AK13 predicts that CsAg2RhF6 (space group R-3, #148) has an ε∞ (isotropic average) of 2.648, a zero-frequency electronic refractive index (directional average) of 1.627 and a Δn (ne − no) of -0.019.
MACE-MPA-0 (machine-learned potential) predicts that Hf3PtAl3Si2 (space group P-62m) (remark: without LO-TO splitting) has a highest phonon wavenumber at q = 0 (without LO–TO splitting) of 354 cm⁻¹.
r2SCAN meta-GGA gives Nb5Mo3 (space group P4/mmm) (at 6 GPa) a minimum optical phonon frequency ω_min at the Γ point (imaginary modes negative) of 55.73 cm⁻¹.
GGA-PBEsol predicts that BaSbBi (space group Cmmm, #65) (4.5 GPa) has a volume per atom of 30.7 Å³ per atom.
MS-PBEl gives TaPt3 (space group P4/mmm, #123) an average DOS within approximately ±0.2 eV of the Fermi level of 0.742 states/eV per atom and a Fermi-surface average of vF of 5.654 10⁵ m/s.
r2SCAN meta-GGA predicts that Ca2MgNP (space group P4/mmm, #123) has a minimum optical phonon frequency ω_min at the Γ point (imaginary modes negative) of -49.30 cm⁻¹.
r2SCAN+D3(BJ)-ATM predicts that Ca3AsF3 (space group P21/m) has a minimum optical phonon frequency ω_min at the Γ point (imaginary modes negative) of -102.8 cm⁻¹.
r2SCAN meta-GGA predicts that Sr2GeO4 (space group Fddd) (remark: without LO-TO splitting) has a highest phonon wavenumber at q = 0 (without LO–TO splitting) of 746 cm⁻¹.
DFT-LDA predicts that K2CaPbO4 (space group P2/m) (remark: doubtful: it includes the strain energy of another functional's geometry) has an E_form of -1.99 eV per atom.
r2SCAN meta-GGA predicts that MgIn2SnAs4 (space group I-42m) (at 0.5 GPa) has a minimum optical phonon frequency ω_min at the Γ point (imaginary modes negative) of 59.74 cm⁻¹.
SOGGA11 predicts that ScBiSe (space group I4/mmm, #139) has a volume per atom of 24.8 Å³ per atom.
rev-vdW-DF2 predicts that InGa5As6 (space group Pmm2) (on the lattice of InGa5P6) has a calculated direct band gap of 0.840 eV.
r2SCAN+D4 gives LiSr2O6I (space group R-3) an E_form of -2.11 eV per atom.
HSE06 hybrid DFT gives RbY2InS4 (space group P-6m2, #187) a calculated VBM–CBM gap of 2.37 eV.
OFR2 predicts that HfTaTi2N4 (space group Pmm2, #25) has a volume per atom of 10.2 Å³ per atom.
HISS gives TaNi (space group P4/nmm, #129) an average DOS within approximately ±0.2 eV of the Fermi level of 0.375 states/eV per atom, a Fermi-surface average of vF of 5.517 10⁵ m/s, a Hill shear modulus of 107.5 GPa, an isotropic Young's modulus in the Voigt–Reuss–Hill (VRH) scheme of 281.1 GPa, an elastic tensor component C11 of 347.0 GPa and an elastic tensor component C12 of 199.6 GPa.